DFT results

Formula	Symmetry	Method	E_f [eV atom⁻¹]
CoSmSi₂	Cmcm, no. 63	r²SCAN	-0.74
AgFeSc₄	C2/c, no. 15	r²SCAN	-0.07
Tl₆O₂Se	P31m, no. 157	r2SCAN+rVV10	-0.56
MnRb₂GeBr₆	Fm3̄m, no. 225	r2SCAN+U+rVV10	-1.35
IrNi₅Fe₆	Cmmm, no. 65	r²SCAN	-0.10
C6H18Cl2N18NiO4	P3	r2SCAN+rVV10	-0.07
Sr₄Ba₂N₃I₃	P3̄m1, no. 164	r2SCAN+rVV10	-1.33
Zr₂O₃	Pnma, no. 62	r²SCAN	-3.36
Mn₄YSi₂	Cmmm, no. 65	r²SCAN	-0.43
Sc₃YAs₄	Cmmm, no. 65	r²SCAN	-1.63
BaIrGa3	P-1	r²SCAN	-0.55
IrRuCaB₂	I4̄m2, no. 119	r²SCAN	-0.56